Calculated properties

## C$_3$H$_{10}$Br$_3$NSn (P2$_1$)
r2SCAN+rVV10 results
m$_e$* (16° from [001]): 0.69 m_e
electron mass in a direction 16° away from the perpendicular to the b–c plane: 0.96 m_e
conduction-band effective mass along b: 0.97 m_e

## Br6 Er1 K1 Sn1 (P312)
r2SCAN+rVV10 results
in-plane electron effective mass m*$_{ab}$: 1.7 m_e
c-axis electron effective mass: 2.1 m_e

## Ba1 O6 Rh1 Sb1 (P312)
r²SCAN results
in-plane electron effective mass m*$_{ab}$: 21 m_e

## FrAgPuS3 (Cmcm)
r2SCAN+rVV10 results
electron effective mass along a: 3.5 m_e
c-axis electron effective mass: 9.4 m_e

## RbCuF$_3$ (rubidium copper trifluoride) (P4/mbm)
r²SCAN results
in-plane electron effective mass m*$_{ab}$: 9.4 m_e
c-axis electron effective mass: 1.5 m_e

## K5CuO2Se (P4/mmm)
r2SCAN+rVV10 results
in-plane electron effective mass m*$_{ab}$: 1.3 m_e
c-axis electron effective mass: 1.2 m_e

## LiAuI6 (P-1)
r2SCAN+rVV10 results
effective mass of electrons at an angle of 12° to [111]: 0.72 m_e
effective mass of electrons at an angle of 23° to [11$\bar{1}$]: 1.3 m_e
effective mass of electrons at an angle of 27° to [1$\bar{1}$0]: 3.5 m_e

## C$_4$H$_5$N$_3$S (P$\bar{1}$)
r2SCAN+rVV10 results
electron effective mass at 19° from the b axis: 0.97 m_e
effective mass of electrons at an angle of 21° to [10$\bar{1}$]: 3.7 m_e
effective mass of electrons at an angle of 11° to [101]: 8.4 m_e

## As2 O6 S1 (P2$_1$2$_1$2)
r2SCAN+rVV10 results
electron effective mass along a: 1.6 m_e
c-axis electron effective mass: 1.7 m_e
conduction-band effective mass along b: 2.4 m_e

## Br4 K1 Rb1 Tl2 (P2/m)
r2SCAN+rVV10 results
c-axis electron effective mass: 0.38 m_e
conduction-band effective mass along b: 0.39 m_e
m$_e$* (⊥ bc): 0.70 m_e

## Ga2 Na2 Te3 (C2/m)
r2SCAN+rVV10 results
electron effective mass in a direction tilted 3 degrees from the a axis: 0.30 m_e
m$_e$* (3° from c*): 0.54 m_e
conduction-band effective mass along b: 0.81 m_e

## Ni3 Rb2 S4 (P6$_3$/mmc)
r²SCAN results
in-plane electron effective mass m*$_{ab}$: 1.3 m_e
c-axis electron effective mass: 1.5 m_e

## BaCaTe2 (C2/m)
r2SCAN+rVV10 results
effective mass of electrons at an angle of 3° to [10$\bar{1}$]: 0.34 m_e
conduction-band effective mass along b: 0.35 m_e
m$_e$* (28° from c*): 0.52 m_e

## Li2BiPaO6 (R-3)
r²SCAN results
in-plane electron effective mass m*$_{ab}$: 2.9 m_e
c-axis electron effective mass: 1.5 m_e

## Zn(O2)F2 (P2/c)
r2SCAN+rVV10 results
c-axis electron effective mass: 6.8 m_e
conduction-band effective mass along b: 12 m_e

## La6Al2SiSe14 (P3)
r2SCAN+rVV10 results
in-plane electron effective mass m*$_{ab}$: 0.87 m_e
c-axis electron effective mass: 0.90 m_e